DFT results

[DFT-r2SCAN] GaP in P6_3mc, cleavage on the (10-10) plane, hexagonal wurtzite, split between atomic layers originally 2.22 Å apart, Ga and P in both surface layers: cleavage stress σ at an opening of 1.05 Å (unrelaxed) = 13.9 GPa, cleavage stress σ at an opening of 1.4 Å (unrelaxed) = 8.91 GPa, cleavage stress σ at an opening of 1.9 Å (unrelaxed) = 3.98 GPa, cleavage stress σ at an opening of 2.6 Å (unrelaxed) = 1.27 GPa, cleavage stress σ at an opening of 3.6 Å (unrelaxed) = 0.27 GPa
[DFT-r2SCAN] Pt2Si in I4/mmm, cleavage on the (110) plane, cut between atomic planes 1.39 Å apart, with Pt outermost on one side and Si on the other: cleavage stress σ at an opening of 1.05 Å (unrelaxed) = 20.4 GPa, cleavage stress σ at an opening of 1.4 Å (unrelaxed) = 13.6 GPa, cleavage stress σ at an opening of 1.9 Å (unrelaxed) = 7.55 GPa, cleavage stress σ at an opening of 2.6 Å (unrelaxed) = 3.60 GPa, cleavage stress σ at an opening of 3.6 Å (unrelaxed) = 1.04 GPa
[DFT-r2SCAN] Ti2N in P4_2/mnm, cleavage on the (100) plane, anti-rutile-type structure, cut between atomic planes 0.46 Å apart, with Ti outermost on both sides (remark: r2SCAN probably overstates the clean faces' magnetism): cleavage stress σ at an opening of 1.4 Å (unrelaxed) = 19.1 GPa, cleavage stress σ at an opening of 1.9 Å (unrelaxed) = 11.6 GPa, cleavage stress σ at an opening of 2.6 Å (unrelaxed) = 8.31 GPa, cleavage stress σ at an opening of 3.6 Å (unrelaxed) = 4.39 GPa
[DFT-r2SCAN] Ir in Fm-3m, cleavage through a sheet of interstitial C in the (111) plane, C areal density 3.91 nm⁻², i.e. 1 per 4 in-plane primitive cells, uncharged cell, interlayer spacing 2.22 Å at the cut: cleavage stress σ at an opening of 0.25 Å (unrelaxed) = 31.3 GPa, cleavage stress σ at an opening of 0.45 Å (unrelaxed) = 35.8 GPa, cleavage stress σ at an opening of 0.65 Å (unrelaxed) = 32.1 GPa, cleavage stress σ at an opening of 0.9 Å (unrelaxed) = 23.5 GPa, cleavage stress σ at an opening of 1.4 Å (unrelaxed) = 10.2 GPa, cleavage stress σ at an opening of 2.2 Å (unrelaxed) = 2.93 GPa